DFT results

With PBEsol, we obtain for MgHf2N3 (space group #164) (wavelength: 633, thickness: 10) a b* value of -8, a chroma C* of 16, an α_sol (flat surface) of 55 %, a T_vis (daylight, 10 nm thick film) of 61 %, a hyperbolic bandwidth of 0.81 eV and a difference in reflectivity between polarization directions at a wavelength of 633 nm of 35 points.
Calculations on PtGaAl (space group F-43m) (wavelength: 633, thickness: 10) with PBEsol yield a b* value of 45, a chroma C* of 46, an α_sol (flat surface) of 22 %, a T_vis (daylight, 10 nm thick film) of 58 %, a hyperbolic bandwidth of 0.00 eV and a difference in reflectivity between polarization directions at a wavelength of 633 nm of 0 points.
Calculations on CaGeN (space group #129) (wavelength: 550, thickness: 20) with r²SCAN+rVV10 yield a b* value of 20, a chroma C* of 20, an α_sol (flat surface) of 40 %, a T_vis (20 nm film) of 60 % and a hyperbolic bandwidth of 2.04 eV.
With PBE, we obtain for Sc2NF2 (space group #164) (wavelength: 633, thickness: 10) a b* value of -2, a chroma C* of 18, an α_sol (flat surface) of 52 %, a T_vis (daylight, 10 nm thick film) of 69 %, a hyperbolic bandwidth of 1.68 eV and a difference in reflectivity between polarization directions at a wavelength of 633 nm of 26 points.
With PBEsol, we obtain for Li2Ga3 (space group #127) (wavelength: 300, thickness: 10) a b* value of -1, a chroma C* of 1, an α_sol (flat surface) of 17 %, a T_vis (daylight, 10 nm thick film) of 18 %, a hyperbolic bandwidth of 0.00 eV and a difference in reflectivity between polarization directions at a wavelength of 300 nm of 56 points.
With PBEsol, we obtain for CaCu3Zn2 (space group #191) (wavelength: 800, thickness: 10) a b* value of 12, a chroma C* of 13, an α_sol (flat surface) of 23 %, a T_vis (daylight, 10 nm thick film) of 49 %, a hyperbolic bandwidth of 0.00 eV and a difference in reflectivity between polarization directions at a wavelength of 800 nm of 13 points.
With PBE, we obtain for PdAl2 (space group Fm-3m) (wavelength: 633, thickness: 10) a b* value of 43, a chroma C* of 43, an α_sol (flat surface) of 21 %, a T_vis (10 nm film) of 64 % and a hyperbolic bandwidth of 0.00 eV.
Calculations on CsNb9Se18 (space group #164) (wavelength: 555, thickness: 200) with r2SCAN yield a b* value of 17, a chroma C* of 18, an α_sol (flat surface) of 68 %, a T_vis (daylight, 200 nm thick film) of 0.0 %, a hyperbolic bandwidth of 0.00 eV and a difference in reflectivity between polarization directions at a wavelength of 555 nm of 15 points.
With PBEsol, we obtain for Pd3CuIn2 (space group #164) (wavelength: 633, thickness: 10) a b* value of 14, a chroma C* of 14, an α_sol (flat surface) of 31 %, a T_vis (daylight, 10 nm thick film) of 47 %, a hyperbolic bandwidth of 0.00 eV and a difference in reflectivity between polarization directions at a wavelength of 633 nm of 6 points.
Calculations on YSeS (space group #129) (wavelength: 633, thickness: 10) with PBE yield a b* value of 24, a chroma C* of 32, an α_sol (flat surface) of 45 %, a T_vis (10 nm film) of 79 % and a hyperbolic bandwidth of 1.76 eV.
With PBEsol, we obtain for BaIn3Al (space group #107) (wavelength: 250, thickness: 10) a b* value of -4, a chroma C* of 4, an α_sol (flat surface) of 35 %, a T_vis (daylight, 10 nm thick film) of 15 %, a hyperbolic bandwidth of 0.00 eV and a difference in reflectivity between polarization directions at a wavelength of 250 nm of 1 points.
With r2SCAN, we obtain for SrPtP (space group P-6m2) (wavelength: 633, thickness: 10) a b* value of 11, a chroma C* of 11, an α_sol (flat surface) of 47 %, a T_vis (10 nm film) of 60 % and a hyperbolic bandwidth of 0.93 eV.
With PBEsol, we obtain for ThIrP (space group #187) (wavelength: 633, thickness: 10) a b* value of -3, a chroma C* of 6, an α_sol (flat surface) of 50 %, a T_vis (daylight, 10 nm thick film) of 39 %, a hyperbolic bandwidth of 0.00 eV and a difference in reflectivity between polarization directions at a wavelength of 633 nm of 7 points.
With PBEsol, we obtain for Ca2Cu3ZnSi4 (space group #115) (wavelength: 555, thickness: 10) a b* value of -3, a chroma C* of 4, an α_sol (flat surface) of 46 %, a T_vis (daylight, 10 nm thick film) of 31 %, a hyperbolic bandwidth of 0.00 eV and a difference in reflectivity between polarization directions at a wavelength of 555 nm of 16 points.
With PBEsol, we obtain for BaCu2In (space group #166) (wavelength: 555, thickness: 10) a b* value of 23, a chroma C* of 23, an α_sol (flat surface) of 40 %, a T_vis (daylight, 10 nm thick film) of 49 %, a hyperbolic bandwidth of 0.00 eV and a difference in reflectivity between polarization directions at a wavelength of 555 nm of 26 points.
With PBEsol, we obtain for BaBe2SiP (space group #107) (wavelength: 800, thickness: 10) a b* value of -7, a chroma C* of 7, an α_sol (flat surface) of 56 %, a T_vis (daylight, 10 nm thick film) of 45 %, a hyperbolic bandwidth of 0.23 eV and a difference in reflectivity between polarization directions at a wavelength of 800 nm of 5 points.